compound & case & method & remark & lower limit of the common logarithm of the W(110)-to-Si$_{3}$N$_{4}$ uptake-rate ratio at 150 °C & lower limit of the common logarithm of the W(110)-to-Si$_{3}$N$_{4}$ uptake-rate ratio at 250 °C & lower limit of the common logarithm of the W(110)-to-Si$_{3}$N$_{4}$ uptake-rate ratio at 350 °C & maximum log10 ratio of uptake rates, W(110) over Si$_{3}$N$_{4}$, at 150 °C (upper bound) & maximum log10 ratio of uptake rates, W(110) over Si$_{3}$N$_{4}$, at 250 °C (upper bound) & maximum log10 ratio of uptake rates, W(110) over Si$_{3}$N$_{4}$, at 350 °C (upper bound) \\
\hline
bare W(110) vs. amorphous Si$_{3}$N$_{4}$, NH$_{2}$ and NH densities 4.3 and 4.3 nm⁻² & initial uptake of (cyclopentadienyl)trimethoxohafnium after the inhibitor acetylacetone (enol) (100 Pa; a full layer wherever it stays), under 10 Pa of precursor & transition-state theory on optB88-vdW//r2SCAN+rVV10 (no better than guessing on published processes) & r2SCAN+rVV10 missed its lab check on sticking probabilities; first steps on ideal surfaces, not a film's selectivity; one patch of a glass that a learned potential made; the limits are for a further step that takes 1 s or no time; the slab has a lower form; this approach missed its lab check on selectivity; uptake on W(110) is rough & 31.0 & 24.7 & 20.4 & 33.2 & 26.4 & 21.9 \\